First-principles data

| compound | symmetry | system | method | work function [eV] |
|---|---|---|---|---|
| Ag2Te2Se | R-3m | (11-1) facet | r²SCAN+rVV10 | 5.17 |